We ran GGA-PBE on VSe [P6_3/mmc] (remark: not the ground state) and found that its density of states within about 0.2 eV of the Fermi level is 0.745 states/eV per atom, its spin polarisation near the Fermi level is 51.21 % and its largest spin moment on one atom is 2.013 μB. We ran PW91+SOC on D022 NbAl3 [I4/mmm] and found that its density of states within about 0.2 eV of the Fermi level is 0.131 states/eV per atom. We ran AM05 on B2 YZn [Pm-3m] (-2% biaxial strain in the (001) plane) and found that its density of states within about 0.2 eV of the Fermi level is 1.119 states/eV per atom, its mean Fermi velocity is 2.870 10⁵ m/s, its energy relative to the unstrained cell is 5.790 meV/atom and its mean in-plane stress, positive in tension is -1.864 GPa. When TaTiC2 [P-6m2] is calculated with GGA-PBEsol, the density of states within about 0.2 eV of the Fermi level is 0.287 states/eV per atom, the mean Fermi velocity is 6.069 10⁵ m/s, the Drude plasma energy (mean over directions) is 4.912 eV, the Drude plasma energy (in the basal plane) is 3.757 eV, the Drude plasma energy (along c) is 6.646 eV and the resistivity times mean free path, ρλ (mean over directions) is 12.97 10⁻¹⁶ Ω m². We ran PW91 on LuIn3 [Pm-3m] and found that its density of states within about 0.2 eV of the Fermi level is 0.407 states/eV per atom. We ran GGA-PBE on Mo2RhPt [P4mm] (cell parameters taken from Ru2RhPt) and found that its density of states within about 0.2 eV of the Fermi level is 0.605 states/eV per atom and its mean Fermi velocity is 5.109 10⁵ m/s. When IrRhCu6 [P-6m2] is calculated with r²SCAN, the density of states within about 0.2 eV of the Fermi level is 0.834 states/eV per atom. When PdAgSn2 [P-3m1] (on the lattice of PdNiSn2) is calculated with GGA-PBEsol, the density of states within about 0.2 eV of the Fermi level is 0.299 states/eV per atom, the mean Fermi velocity is 11.01 10⁵ m/s, the Drude plasma energy (mean over directions) is 7.719 eV, the Drude plasma energy (in the basal plane) is 8.220 eV, the Drude plasma energy (along c) is 6.604 eV and the resistivity times mean free path, ρλ (mean over directions) is 10.04 10⁻¹⁶ Ω m². We ran GGA-PBEsol on fluorite-type PtGa2 [Fm-3m] (on the lattice of AuGa2) and found that its density of states within about 0.2 eV of the Fermi level is 0.455 states/eV per atom, its mean Fermi velocity is 9.049 10⁵ m/s, its shear modulus (Hill average) is 23.66 GPa, its Young's modulus (Hill average) is 64.56 GPa, its elastic constant C11 is 102.8 GPa and its elastic constant C12 is 67.51 GPa. We ran DFT-LDA on LaNi2P2 [I4/mmm] and found that its density of states within about 0.2 eV of the Fermi level is 0.354 states/eV per atom. We ran r²SCAN on CaAl6 [Pm-3m] and found that its density of states within about 0.2 eV of the Fermi level is 0.129 states/eV per atom. We ran GGA-PBEsol on CuWAl6 [P4/mmm] (cell parameters taken from TiWAl6) and found that its density of states within about 0.2 eV of the Fermi level is 0.558 states/eV per atom.